Task: estimate the GGA-PBEsol result for tetragonal LiZnCdGaSe4 (space group No. 82).
Answer: crystallographic density D_x 4.906 g cm⁻³, mean nearest-neighbour distance 2.466 angstrom, a-axis lattice constant 5.868 angstrom, unit-cell edge length c 11.21 angstrom, average bond length from Zn to its 4 closest atoms 2.443 angstrom and average bond length from Cd to its 4 closest atoms 2.625 angstrom

Task: estimate the r²SCAN result for hexagonal YCuAl (space group No. 189).
Answer: crystallographic density D_x 5.224 g cm⁻³, mean nearest-neighbour distance 2.725 angstrom and average bond length from Al to its 12 closest atoms 2.981 angstrom

Q: What does r2SCAN+rVV10 give for monoclinic Nb2SnTe6 (space group No. 12)?
A: The crystallographic density D_x is 6.798 g cm⁻³, the mean nearest-neighbour distance is 2.824 angstrom, the a-axis lattice constant is 17.81 angstrom, the lattice parameter b is 3.757 angstrom, the unit-cell edge length c is 8.098 angstrom and the conventional unit cell angle β is 105.3 degrees.

Q: What does r²SCAN give for rhombohedral Hf3O (space group No. 167)?
A: The crystallographic density D_x is 13.47 g cm⁻³, the mean nearest-neighbour distance is 2.235 angstrom, the a-axis lattice constant is 5.558 angstrom, the unit-cell edge length c is 15.24 angstrom and the average bond length from Hf to its 2 closest atoms is 2.235 angstrom.

Q: What does GGA-PBEsol give for monoclinic GaSi3Sn4Bi4 (space group No. 8)?
A: The crystallographic density D_x is 8.271 g cm⁻³, the mean nearest-neighbour distance is 2.943 angstrom, the a-axis lattice constant is 10.05 angstrom, the lattice parameter b is 10.09 angstrom, the unit-cell edge length c is 6.321 angstrom and the conventional unit cell angle β is 113.5 degrees.

Q: What does r²SCAN give for monoclinic vanadium monoboride (space group No. 11)?
A: The crystallographic density D_x is 5.703 g cm⁻³, the mean nearest-neighbour distance is 2.007 angstrom and the average bond length from V to its 7 closest atoms is 2.251 angstrom.
In the lab, VB (CrB type, Cmcm) shows a density of 5.44 g/cm³ (pycnometry).

Task: estimate the r²SCAN result for Hf5ZrCO2 (space group Cm).
Answer: crystallographic density D_x 12.10 g cm⁻³, mean nearest-neighbour distance 2.251 angstrom, a-axis lattice constant 5.605 angstrom, lattice parameter b 9.753 angstrom, unit-cell edge length c 5.160 angstrom and conventional unit cell angle β 90.22 degrees

Q: What does r²SCAN give for tetragonal Cs4Ca4AsPSb2 (space group No. 107)?
A: The crystallographic density D_x is 3.607 g cm⁻³, the mean nearest-neighbour distance is 3.286 angstrom, the a-axis lattice constant is 7.479 angstrom, the unit-cell edge length c is 17.14 angstrom, the average bond length from As to its 4 closest atoms is 3.012 angstrom and the average bond length from P to its 4 closest atoms is 2.926 angstrom.

Task: estimate the GGA-PBEsol result for Cr9CoIr2 (space group Immm).
Answer: crystallographic density D_x 10.81 g cm⁻³, mean nearest-neighbour distance 2.369 angstrom, a-axis lattice constant 4.085 angstrom, lattice parameter b 7.979 angstrom, unit-cell edge length c 8.592 angstrom and average bond length from Ir to its 14 closest atoms 2.657 angstrom

Q: What does r²SCAN give for tetragonal SrTiNiAs2 (space group No. 119)?
A: The crystallographic density D_x is 5.625 g cm⁻³, the mean nearest-neighbour distance is 2.632 angstrom and the average bond length from Ti to its 8 closest atoms is 2.633 angstrom.

Q: What does r²SCAN give for Mn3CuFe2Ge6 (space group C2/m)?
A: The crystallographic density D_x is 7.135 g cm⁻³, the mean nearest-neighbour distance is 2.481 angstrom, the a-axis lattice constant is 10.04 angstrom, the lattice parameter b is 8.198 angstrom, the unit-cell edge length c is 5.071 angstrom and the conventional unit cell angle β is 120.1 degrees.

Task: estimate the GGA-PBEsol result for monoclinic Mg2Au3Hg4 (space group No. 12).
Answer: crystallographic density D_x 13.87 g cm⁻³, mean nearest-neighbour distance 2.856 angstrom, a-axis lattice constant 10.43 angstrom, lattice parameter b 3.864 angstrom, unit-cell edge length c 8.906 angstrom and conventional unit cell angle β 105.9 degrees

Q: What does r²SCAN give for rhombohedral Cu6SeS3Cl4 (space group No. 146)?
A: The crystallographic density D_x is 3.979 g cm⁻³, the mean nearest-neighbour distance is 2.210 angstrom, the a-axis lattice constant is 11.84 angstrom, the unit-cell edge length c is 7.206 angstrom, the average bond length from Se to its 3 closest atoms is 2.290 angstrom and the average bond length from S to its 3 closest atoms is 2.155 angstrom.

Q: What does GGA-PBEsol give for monoclinic Fe3Co2Ni5 (space group No. 10)?
A: The crystallographic density D_x is 9.041 g cm⁻³, the mean nearest-neighbour distance is 2.443 angstrom, the a-axis lattice constant is 6.043 angstrom, the lattice parameter b is 2.451 angstrom, the unit-cell edge length c is 7.497 angstrom and the conventional unit cell angle β is 106.8 degrees.

Q: What does r²SCAN give for tetragonal La4Y4Bi3Sb (space group No. 107)?
A: The crystallographic density D_x is 7.082 g cm⁻³, the mean nearest-neighbour distance is 3.334 angstrom, the a-axis lattice constant is 6.593 angstrom, the unit-cell edge length c is 17.91 angstrom, the average bond length from Bi to its 9 closest atoms is 3.372 angstrom and the average bond length from Sb to its 9 closest atoms is 3.351 angstrom.

Task: estimate the r²SCAN result for tetragonal SrCaMo2O8 (space group No. 82).
Answer: crystallographic density D_x 4.473 g cm⁻³, mean nearest-neighbour distance 1.902 angstrom, a-axis lattice constant 5.332 angstrom, unit-cell edge length c 11.69 angstrom, average bond length from Sr to its 8 closest atoms 2.562 angstrom and average bond length from Ca to its 8 closest atoms 2.500 angstrom